Calculated properties

r2SCAN run on ditungsten nitride (I41/amd), Ag interstitial migration finished: net Bader charge of the Ag atom in the transition state = -0.28 e, magnetic moment of Ag at the transition state = 0 μ_B, transition-state relaxation volume = 27.1 Å^3, d_min(Ag-W) at the TS = 2.32 Å, d_min(Ag-N) at the TS = 2.44 Å